First-principles data

Q: What does r2SCAN + defect scattering theory give for an interstitial N atom (Nᵢ) in calcium disilicide (CaSi₂) [#166] (remark: not checked against measurements)?
A: The direction-averaged residual resistivity per atomic percent in the dilute limit is 35.8 μΩ cm per at.%, the specific residual resistivity along the a axis (dilute limit) is 27.2 μΩ cm per at.% and the dilute-limit defect resistivity per at.% for current along c is 53.0 μΩ cm per at.%.

Q: What does LAK + defect scattering theory give for N substituting for Al in an off-center position in Ni₅Al₃ [#65] (Al(2b) site, setting with a < b) (remark: not checked against measurements)?
A: The direction-averaged residual resistivity per atomic percent in the dilute limit is 39.5 μΩ cm per at.%.

Task: estimate the PBEsol + defect scattering theory result for C substituting for Al in an off-center position in Ru₂Al₃ [#139] (Al 2a site) (remark: not checked against measurements).
Answer: direction-averaged residual resistivity per atomic percent in the dilute limit 32.3 μΩ cm per at.%

Task: estimate the LAK + defect scattering theory result for substitutional Bi (BiW) in wolfram (W) [#229] (remark: spin-orbit coupling would change it).
Answer: Δρ_0/c in the dilute limit 12.2 μΩ cm per at.%

Q: What does RPBE + defect scattering theory give for interstitial B in RuSi [Pm-3m] (remark: not checked against measurements; may not be converged with the cell's size)?
A: The Δρ_0/c in the dilute limit is 7.56 μΩ cm per at.%.

Task: estimate the r2SCAN + defect scattering theory result for C incorporated on the Si sublattice (CSi) in titanium disilicide (TiSi₂) [#63] (Si 4c site with nearest-neighbor Si at 2.38 Å) (remark: not checked against measurements).
Answer: direction-averaged residual resistivity per atomic percent in the dilute limit 5.52 μΩ cm per at.%, specific residual resistivity along the a axis (dilute limit) 4.86 μΩ cm per at.%, dρ_0,b/dc (c → 0) 7.95 μΩ cm per at.% and dilute-limit defect resistivity per at.% for current along c 3.74 μΩ cm per at.%

Q: What does r2SCAN + defect scattering theory give for interstitial N in VSi2 [P6222] (remark: not checked against measurements; only the initial slope, as a whole at.% may add far less)?
A: The direction-averaged residual resistivity per atomic percent in the dilute limit is 54.6 μΩ cm per at.%, the specific residual resistivity along the a axis (dilute limit) is 65.7 μΩ cm per at.% and the dilute-limit defect resistivity per at.% for current along c is 32.5 μΩ cm per at.%.

Q: What does RPBE + defect scattering theory give for O substituting for Co in an off-center position in cobalt disilicide (CoSi₂) [#225] (remark: not checked against measurements)?
A: The Δρ_0/c in the dilute limit is 22.3 μΩ cm per at.%.

Task: estimate the RPBE + defect scattering theory result for Au on Mo's site in Mo [Im-3m].
Answer: Δρ_0/c in the dilute limit 7.04 μΩ cm per at.%

Task: estimate the LAK + defect scattering theory result for a Zr self-interstitial (Zrᵢ) in zirconium trialuminide (Al₃Zr) [#139] (ZrAl3 prototype, tI16) (remark: not checked against measurements; another form may be the real one).
Answer: direction-averaged residual resistivity per atomic percent in the dilute limit 17.7 μΩ cm per at.%

Task: estimate the LAK + defect scattering theory result for an Al self-interstitial (Alᵢ) in copper dialuminide (CuAl₂) [#140] (with one copper atom dislodged from its original site) (remark: not checked against measurements; less reliable, as a host atom has left its site).
Answer: direction-averaged residual resistivity per atomic percent in the dilute limit 5.64 μΩ cm per at.%

Q: What does LAK + defect scattering theory give for substitutional Cl (ClCu) in copper (Cu) [#225]?
A: The Δρ_0/c in the dilute limit is 8.68 μΩ cm per at.%.

Task: estimate the r2SCAN + defect scattering theory result for Si vacancy in Ti5Si3 [P63/mcm] (remark: not checked against measurements; only the initial slope, as a whole at.% may add far less; may not be converged with the cell's size; it's magnetic in only some functionals).
Answer: direction-averaged residual resistivity per atomic percent in the dilute limit 44.1 μΩ cm per at.%, specific residual resistivity along the a axis (dilute limit) 55.3 μΩ cm per at.% and dilute-limit defect resistivity per at.% for current along c 21.6 μΩ cm per at.%

Task: estimate the PBEsol + defect scattering theory result for Cl on Al's site in RuAl [Pm-3m] (remark: not checked against measurements).
Answer: Δρ_0/c in the dilute limit 3.03 μΩ cm per at.%

Q: What does LAK + defect scattering theory give for Ru incorporated on the Si sublattice (RuSi) in moly disilicide (MoSi₂) [#139] (remark: not checked against measurements; only the initial slope, as a whole at.% may add far less)?
A: The direction-averaged residual resistivity per atomic percent in the dilute limit is 77.6 μΩ cm per at.%.

Task: estimate the PBEsol + defect scattering theory result for Zn on Ni's site in NiSi [Pnma] (remark: not checked against measurements).
Answer: direction-averaged residual resistivity per atomic percent in the dilute limit 5.73 μΩ cm per at.%